With r²SCAN, we obtain for a-ZnO-In2O3-Ga2O3 (molar ratio 66.7:19.3:14) (remark: a learned potential made the glass) a static relative permittivity of 13.1. With r²SCAN, we obtain for a-Al2O3–ZrO2–HfO2 (24.2 mol% Al2O3, 46 mol% ZrO2, 29.8 mol% HfO2) (remark: a learned potential made the glass) a static relative permittivity of 17.5. Calculations on a-Ta2O5–TiO2 (37 mol% Ta2O5, 63 mol% TiO2) with r²SCAN (remark: a learned potential made the glass) yield a static relative permittivity of 22.6. With r²SCAN, we obtain for a-Si0.7Mg0.3O0.96N0.49 (remark: a learned potential made the glass) a static relative permittivity of 6.81.